Calculated properties

[r²SCAN+rVV10] rhombohedral GST-124 in R3m, no. 160, neutral tellurium vacancy (VTe), lattice site 3a (0 0 0.11), μ_Te at the Te-rich limit: unrelaxed formation energy = 1.68 eV, change of net moment = 0.0 μB
[DFT-r2SCAN] orthorhombic Al₂SiO₄F₂ in Pnma, no. 62, neutral aluminum vacancy (VAl), Al-rich: unrelaxed formation energy = 16.10 eV, change of net moment = 3 μB
[r²SCAN+rVV10] ilmenite-type TiSnO₃, neutral tin vacancy (VSn), Sn-rich: unrelaxed formation energy = 4.42 eV, change of net moment = 0.0 μB
[DFT-r2SCAN] orthorhombic BaCu(CO₃)F₂ in Pbcm, no. 57, neutral oxygen vacancy (VO), Wyckoff 4d, x = 0.12, y = 0.8, z = 0.25, oxygen-rich growth conditions: unrelaxed formation energy = 4.74 eV, change of net moment = -2 μB
[DFT-r2SCAN] Sm3Si2O6Cl5 in C2/m, neutral Cl vacancy, site 8j at 0.11 0.21 0.42, Cl-rich: unrelaxed formation energy = 4.79 eV, change of net moment without 4f moments = 1 μB
[r²SCAN+rVV10] triclinic C₈H₁₂O₄ in P1̄, no. 2, neutral hydrogen vacancy (VH), 2i, frac. coords. 0.29 0.82 0.54, μ_H at the H-rich limit: unrelaxed formation energy = 2.26 eV, change of net moment = 1 μB
[DFT-r2SCAN] YGa2 in P6/mmm, neutral Ga vacancy, Ga-rich: unrelaxed formation energy = 2.19 eV
[DFT-r2SCAN] cubic MgIn₃ in Pm3̄m, no. 221, neutral indium vacancy (VIn), In-rich: unrelaxed formation energy = 0.52 eV
[DFT-r2SCAN] hexagonal Y₃RhIn₅ in P6̄2m, no. 189, neutral yttrium vacancy (VY), Y-rich: unrelaxed formation energy = 3.69 eV, change of net moment = 0.0 μB
[r²SCAN+rVV10] Ga3AlSb4 in P-43m, neutral Al vacancy, Al-rich: unrelaxed formation energy = 2.96 eV
[DFT-r2SCAN] Sr-åkermanite (distrontium magnesium disilicate), neutral oxygen vacancy (VO), 2c position, (x, y, z) = (0, 0.5, 0.84), oxygen-rich environment: unrelaxed formation energy = 6.70 eV, change of net moment = 0.0 μB
[DFT-r2SCAN] trigonal ordered Ge₀.₅Si₀.₅O₂ in P3₁21, no. 152, neutral oxygen vacancy (VO), 6c position, (x, y, z) = (0.11, 0.7, 0.28), oxygen-rich environment: unrelaxed formation energy = 5.47 eV, change of net moment = 0.0 μB